Simulation summary

## KTaO$_{3}$ in Pm-3m, no. 221
HSEsol results
highest zone-center phonon frequency with LO-TO splitting: 827 1/cm

## stibnite Sb$_{2}$S$_{3}$ in Pnma, no. 62
PBE+D3 results
highest zone-center phonon frequency with LO-TO splitting: 325 1/cm

## RbClO$_{3}$ in R3m, no. 160
DFT (LDA) results
highest zone-center phonon frequency with LO-TO splitting: 1019 1/cm

## sulvanite Cu$_{3}$VS$_{4}$
PBEsol, harmonic, on the crystal relaxed again in that results
highest zone-center phonon frequency with LO-TO splitting: 457 1/cm

## KPb$_{2}$Cl$_{5}$ in P2$_{1}$/c, no. 14
HSE06+D3 results
remark: it relaxed far from the starting structure
highest zone-center phonon frequency with LO-TO splitting: 236 1/cm

## gamma-CuI in F-43m
r2SCAN0 results
highest zone-center phonon frequency with LO-TO splitting: 145 1/cm
LO phonon frequency at Γ: 145 1/cm
lab value: zone-centre LO phonon = 151 cm⁻¹ (zincblende, 40 K)

## PtSe2 in P-3m1
r2SCANh results
highest zone-center phonon frequency with LO-TO splitting: 237 1/cm

## monoclinic CuO in C2/c, no. 15
vdW-DF2 results
remark: the same as without the splitting, since it is a metal in vdW-DF2
highest zone-center phonon frequency with LO-TO splitting: 490 1/cm

## altaite (PbTe)
DFT-PBE results
highest zone-center phonon frequency with LO-TO splitting: 107 1/cm
LO phonon frequency at Γ: 107 1/cm
lab value: zone-centre LO phonon = 110 cm⁻¹

## RuO2 in P42/mnm
vdW-DF3-opt2 results
remark: the same as without the splitting, since it is a metal in vdW-DF3-opt2
highest zone-center phonon frequency with LO-TO splitting: 705 1/cm

## rocksalt NaBr in Fm-3m, no. 225
r2SCAN0 results
highest zone-center phonon frequency with LO-TO splitting: 209 1/cm
LO phonon frequency at Γ: 209 1/cm
lab value: zone-centre LO phonon = 202 cm⁻¹ (NaCl type, infrared reflection analysis)

## zero-dimensional perovskite Cs4PbBr6 in R-3c
HSE06+D3 results
highest zone-center phonon frequency with LO-TO splitting: 133 1/cm